Q: What does HSE06 ΔSCF on r²SCAN+rVV10 geometries give for a surface O atom (bonded to H and Si, and to Hf of the adsorbate; donating an H bond to O; 2.7 Å below the adsorbate-free surface's top heavy atom; one of 2 alike) beside intact adsorbed HfBr4 on a-SiO2 carrying 2.1 trimethylsilyloxy groups and 2.1 OH per square nanometre (surface concentration Γ = 0.69 nm⁻²) (remark: its lab check passed, but had no case like this; one small patch, and a learned potential made the glass; the surface is metastable, as it has a lower form)?
A: The O 1s binding energy (referenced to the vacuum level of the adsorbate-free surface, calibrated to one measured line) is 538.12 eV and the binding energy offset of the oxygen 1s photoemission peak from the substrate's own peak is 0.58 eV.

Q: What does r²SCAN ΔSCF on r²SCAN+rVV10 geometries give for a surface O atom (bonded to 2 Hf, and to Mg of the adsorbate; level with the adsorbate-free surface's top heavy atom) beside intact adsorbed MgCp2 on clean m-HfO2(-111) (surface concentration Γ = 0.76 nm⁻²) (remark: its lab check passed, but had no case like this; partly dissociated, with a bond stretched by over 18%)?
A: The O 1s binding energy (referenced to the vacuum level of the adsorbate-free surface, calibrated to one measured line) is 534.92 eV, the binding energy offset of the oxygen 1s photoemission peak from the substrate's own peak is -0.56 eV, the O 1s BE shift from the substrate line (initial-state part only) is -0.81 eV and the final-state (screening) contribution to the O 1s binding energy shift from the substrate line is 0.25 eV.

Q: What does PBEsol ΔSCF on r²SCAN+rVV10 geometries give for an O atom (bonded to Ru, and to Al of the surface; one of 3 alike) of intact adsorbed RuO4 on bare Al(111) (coverage 0.91 per nm²) (remark: its lab check passed, but had no case like this; at best metastable, as a reacted form is lower)?
A: The binding energy of the O 1s photoemission line (zero at the Fermi level, calibrated using one measured line) is 529.74 eV.

Q: What does r²SCAN ΔSCF on r²SCAN+rVV10 geometries give for a surface O atom (bonded to Zr, and to Ti of the adsorbate; accepting an H bond from O; 0.4 Å above the adsorbate-free surface's top heavy atom) beside the adsorbed product of the step O-H* + Ti(NMe2)4 → O-Ti(NMe2)3* + HNMe2 on hydroxylated (-111) face of monoclinic-phase ZrO2 bearing 4.5 bridging OH groups per square nanometer (surface concentration Γ = 0.75 nm⁻²) (remark: its lab check passed, but had no case like this; the product may have lower forms)?
A: The O 1s binding energy (referenced to the vacuum level of the adsorbate-free surface, calibrated to one measured line) is 534.55 eV, the binding energy offset of the oxygen 1s photoemission peak from the substrate's own peak is -0.12 eV, the O 1s BE shift from the substrate line (initial-state part only) is 0.01 eV and the final-state (screening) contribution to the O 1s binding energy shift from the substrate line is -0.13 eV.